amorphous InGaZnO4 (cooled at 3 K/ps), Zn atom (bonded to 5 O at 2.00 to 2.30 Å), defect-free, quenched sample 8 by DFT-r2SCAN (remark: such values missed their lab check; a learned potential made the glass) -> C_Q(⁶⁷Zn) -20.5 MHz, η_Q 0.69